Simulation summary

the reaction Si3H8* → SiH3SiHSiH3* + H* on Ni/Si-terminated NiSi(111) precovered with 8.6 CO per nm², 1.16 nm² cell / rev-vdW-DF2 (remark: this method missed its lab check on clean surfaces' barriers; the barrier may be too high, as the path starts above the reactants' lowest state; the surface itself rearranges; the layer rearranges into a higher form than its reference, and a lower one may exist) / ETS relative to the gas-phase reactant 1.29 eV